r²SCAN + transition-state theory with r²SCAN vibrations run on Si-site vacancy at the Si/W-terminated (103) facet of WSi2 (C11b), non-reconstructed surface (remark: this method missed its lab check on pure metals' adatoms; this ideal face wouldn't be stable in equilibrium) finished: log10 of the single-defect diffusivity transverse to [010] in cm² s⁻¹ at 300 °C = -14.3